Calculated properties

Within GGA-PBEsol, antiperovskite InSc3N is found to have a N(E) within ~0.4 eV of E_F of 0.458 states/eV per atom.
Within SG4, a neutral N interstitial in TiPd8 in I4/mmm (27-atom cell) is found to have a N(E) within ~0.4 eV of E_F of 0.916 states/eV per atom.
Within r²SCAN, a neutral vacancy on the As sublattice in GaPd7As2 in I4/mmm (30-atom cell) is found to have a N(E) within ~0.4 eV of E_F of 0.368 states/eV per atom.
Neutral Ni on the Co site in CuNiCoSi in F-43m (32-atom cell) was studied in HSE, where its N(E) within ~0.4 eV of E_F equals 0.306 states/eV per atom, its near-E_F spin polarization equals -14.13 %, its total spin moment per cell equals 11.61 μ_B and its largest on-site spin moment equals 1.782 μ_B.
Within HSE, a neutral C interstitial defect in AgAu5 in P4/mmm (24-atom cell) is found to have a N(E) within ~0.4 eV of E_F of 0.255 states/eV per atom.
Within r2SCAN+rVV10, Mg substituting for In in InAu5Mn in P4/mmm (1 in 4) is found to have a N(E) within ~0.4 eV of E_F of 0.372 states/eV per atom, a near-E_F spin polarization of -15.12 %, a total spin moment per cell of 18.44 μ_B and a largest on-site spin moment of 4.458 μ_B.
Within GGA-PBEsol, P substituting for B in molybdenum triboride in R-3m (1 in 24) is found to have a N(E) within ~0.4 eV of E_F of 0.207 states/eV per atom.
Within GGA-PBEsol, a neutral vacancy on the La sublattice in La2Mg3Ba in P4/mmm (24-atom cell) is found to have a N(E) within ~0.4 eV of E_F of 1.078 states/eV per atom.
Within r²SCAN, hafnium disilicide in C2/c is found to have a N(E) within ~0.4 eV of E_F of 0.242 states/eV per atom.
Neutral Ag on the La site (next to 3 Ag and 4 Pd) in Ag3PdLa4 in Pmm2 (32-atom cell) was studied in r²SCAN, where its N(E) within ~0.4 eV of E_F equals 0.902 states/eV per atom.
Within HSE12, W substituting for Zr (site 1 of 2) in TiZr3Hf4 in Pmn21 (1 in 12) is found to have a N(E) within ~0.4 eV of E_F of 0.578 states/eV per atom.
Within r²SCAN, a neutral Zn vacancy (site 1 of 2) in BaSrZn2 in R3m (28-atom cell) is found to have a N(E) within ~0.4 eV of E_F of 0.951 states/eV per atom.
Ga substituting for Al in Al2LaBaGe2 in P-3m1 (1 in 8) was studied in GGA-PBEsol, where its N(E) within ~0.4 eV of E_F equals 0.453 states/eV per atom.
A neutral vacancy on the Ir sublattice in NiIrSe4 in C2/m (36-atom cell) was studied in rev-vdW-DF2, where its N(E) within ~0.4 eV of E_F equals 0.471 states/eV per atom.
Within HSE, Sr substituting for Ba in Sn2IrRhBa in I-4m2 (1 in 5) is found to have a N(E) within ~0.4 eV of E_F of 0.288 states/eV per atom.
Within GGA-PBEsol, a neutral O interstitial defect in Sc6AsP2Sb3 in C2/m (36-atom cell) is found to have a N(E) within ~0.4 eV of E_F of 0.317 states/eV per atom.
Co16RuFe3Zr4 in P-43m was studied in GGA-PBEsol, where its N(E) within ~0.4 eV of E_F equals 1.255 states/eV per atom, its near-E_F spin polarization equals -56.03 %, its largest on-site spin moment equals 2.788 μ_B and its mixing enthalpy with respect to F-43m ZrFeCo4 and F-43m ZrRuCo4 equals 1.966 meV/atom.
Within HISS, In substituting for Ti (next to 9 Pd and 5 Ti) in Pd5Ti3 in P4/mmm (16.7% In) is found to have a N(E) within ~0.4 eV of E_F of 0.419 states/eV per atom.
In substituting for Ni (6-fold site) in Ni2La2O5 in C2/c (1 in 8) was studied in GGA-PBEsol (remark: doubtful: the moment doesn't fit the electron count, so bands are partly filled on this k-mesh), where its N(E) within ~0.4 eV of E_F equals 0.197 states/eV per atom, its near-E_F spin polarization equals -46.61 %, its total spin moment per cell equals 3.577 μ_B and its largest on-site spin moment equals 1.147 μ_B.
Within SOGGA11, O substituting for C in 211 MAX phase AlNb2C (1 in 8) is found to have a N(E) within ~0.4 eV of E_F of 0.395 states/eV per atom.
Within r2SCAN+rVV10, Pt2Si3 in P63/mmc is found to have a N(E) within ~0.4 eV of E_F of 0.259 states/eV per atom.
Within r2SCAN+rVV10, a neutral Se vacancy (site 1 of 6) in PdZrMoSe6 in Cm (27-atom cell) is found to have a N(E) within ~0.4 eV of E_F of 0.284 states/eV per atom.
Within GGA-PBEsol, a neutral vacancy on the W sublattice in CuWTi2 in P4/mmm (32-atom cell) is found to have a N(E) within ~0.4 eV of E_F of 1.036 states/eV per atom.
Within optPBE-vdW, a neutral Ti vacancy in LaTi2Zn9 in C2/m (36-atom cell) is found to have a N(E) within ~0.4 eV of E_F of 0.578 states/eV per atom, a near-E_F spin polarization of -5.99 %, a total spin moment per cell of 5.25 μ_B and a largest on-site spin moment of 0.785 μ_B.